TeSe₅ (No. 1), neutral Te_Se defect (site 2 of 6), 36-atom cell, Te-rich; MACE-MPA-0+D3(BJ) (machine-learned potential) (remark: doubtful: it relaxed to a cell whose proportions differ from the given one's by over 8%); defect formation energy: 0.13 eV
AlGaO3 (R3c), neutral Al vacancy, 40-atom cell, from the pure elements; MACE-MPA-0 (machine-learned potential); defect formation energy: 12.01 eV
tungsten ruthenium iridium oxide W₂RuIrO₈ (No. 35), neutral v_O defect (site 1 of 4), 24-atom cell, from the pure elements; r2SCAN+rVV10 (remark: doubtful: it includes the strain energy of another functional's geometry); defect formation energy: 3.78 eV
Sn₃CGe₂ (No. 156), neutral v_Sn defect (next to 1 C), 24-atom cell, from the pure elements; r2SCAN; defect formation energy: 2.52 eV
Pd₂Ni₃ intermetallic (No. 139), neutral v_Ni defect (next to 4 Ni and 8 Pd), 25-atom cell, Pd-rich; PBE; defect formation energy: 1.03 eV
VSeS (No. 187), neutral Va_S defect (site 1 of 2), 36-atom cell, from the pure elements; MACE-MPA-0 (machine-learned potential) (remark: doubtful: it includes the strain energy of another functional's geometry); defect formation energy: 1.35 eV
beta-Ge3N4 (P63/m), neutral Ge vacancy, 28-atom cell, Ge-rich; rSCAN (remark: doubtful: it includes the strain energy of another functional's geometry); defect formation energy: 9.35 eV
In₃AlN₃Sb (No. 25), neutral Sb_Al defect, 32-atom cell, from the pure elements; PBEsol; defect formation energy: 2.02 eV
Si₃Ge₂Sn (No. 44), neutral v_Si defect (site 3 of 3), 30-atom cell, from the pure elements; r2SCAN (remark: doubtful: it includes the strain energy of another functional's geometry); defect formation energy: 1.29 eV
LaIrGe3 (I4mm), neutral Ir-on-Ge antisite (4-fold site), 25-atom cell, from the pure elements; TPSS (remark: doubtful: it includes the strain energy of another functional's geometry); defect formation energy: 1.09 eV
magnesium sulfide (No. 156), neutral S_Mg defect (site 7 of 8), 64-atom cell, Mg-rich; SevenNet-0 (machine-learned potential); defect formation energy: 7.46 eV
BaTi2As2O (P4/mmm), neutral O vacancy, 24-atom cell, from the pure elements; PBEsol; defect formation energy: 5.74 eV
α-tin monoxide (No. 129), neutral v_Sn defect, 32-atom cell, O-rich; SevenNet-l3i5 (machine-learned potential) (remark: doubtful: it includes the strain energy of another functional's geometry); defect formation energy: -1.10 eV
gallium indium nitride Ga₂InN₃ (No. 156), neutral v_Ga defect (site 2 of 2), 24-atom cell, from the pure elements; PBEsol; defect formation energy: 6.92 eV
Pt₄GeSi (No. 12), neutral Pt_Ge defect, 24-atom cell, from the pure elements; SevenNet-0 (machine-learned potential) (remark: doubtful); defect formation energy: 1.99 eV
willemite-II silicon nitride, neutral v_N defect, 28-atom cell, Si-rich; PBE (remark: doubtful: it includes the strain energy of another functional's geometry); defect formation energy: 3.46 eV
defect chalcopyrite cadmium gallium telluride, neutral Te_Ga defect (site 2 of 2), 35-atom cell, from the pure elements; SevenNet-0 (machine-learned potential); defect formation energy: 1.26 eV
cubic zirconium nitride, neutral Hᵢ defect, 32-atom cell, N-rich; PET-OMat-S (machine-learned potential); defect formation energy: 1.35 eV
cubic perovskite lead metastannate, neutral v_Pb defect, 40-atom cell, from the pure elements; rev-vdW-DF2 (remark: doubtful: it includes the strain energy of another functional's geometry); defect formation energy: 4.60 eV
Si₃CGe₂ (No. 156), neutral Cᵢ defect, 24-atom cell, from the pure elements; PBEsol; defect formation energy: 1.46 eV
Sn₂GeSi₃N₈ (No. 6), neutral v_N defect (site 7 of 8), 28-atom cell, from the pure elements; rSCAN (remark: doubtful: it includes the strain energy of another functional's geometry); defect formation energy: 1.82 eV
In4AlAs4Sb (Cm), neutral Sb interstitial, 30-atom cell, from the pure elements; LDA (remark: doubtful: it includes the strain energy of another functional's geometry); defect formation energy: 2.79 eV
wurtzite cadmium telluride (No. 186), neutral Cdᵢ defect, 36-atom cell, Cd-rich; r2SCAN; defect formation energy: 1.58 eV
WMoAl₁₀ intermetallic (No. 149), neutral v_Al defect (site 2 of 5), 36-atom cell, from the pure elements; r2SCAN; defect formation energy: 2.07 eV